DFT results

With PBEsol, we obtain for Ta incorporated on the Ti sublattice (site 2 of 2) in HfTi3O8 (Immm) (1 out of 9) a substitution energy of 0.82 eV.
Calculations on Ag substituting for Mg in PbMgSe2 (R-3m) (1 in 7) with r2SCAN (remark: doubtful) yield a substitution energy of 2.87 eV.
With PBEsol, we obtain for Sb incorporated on the Se sublattice (site 1 of 2) in Cd3Se2Te (P2_1) (1 out of 8) a substitution energy of 2.03 eV.
Calculations on Pb incorporated on the Sn sublattice in D019 Ni3Sn (1 out of 6) with MACE-MPA-0 (machine-learned potential) yield a substitution energy of 1.30 eV.